Simulation summary

* m-HfO$_2$, C$_{\mathrm{O}}$-C$_{\mathrm{O}}$ associate, charge +2, at a 3-fold site of O, C1 symmetry, atom: the other of the defect's two C, with 1 C and 3 Hf as neighbours: DFT-r2SCAN on-site IFC along the stiffest principal axis (rest of the lattice fixed) 83.6 eV/Å², middle eigenvalue of the on-site force-constant matrix with all other atoms held fixed 9.42 eV/Å², lowest eigenvalue of the single-atom Hessian (all other atoms frozen) 6.75 eV/Å²
* 4H-SiC, Ti$_{\mathrm{Si}}$-C$_{\mathrm{i}}$ associate, 4H polytype, charge +2, Cs symmetry, atom: the defect's C, with 1 C, 1 Si and 1 Ti as neighbours: DFT-r2SCAN on-site IFC along the stiffest principal axis (rest of the lattice fixed) 64.1 eV/Å², middle eigenvalue of the on-site force-constant matrix with all other atoms held fixed 15.1 eV/Å², lowest eigenvalue of the single-atom Hessian (all other atoms frozen) 7.89 eV/Å²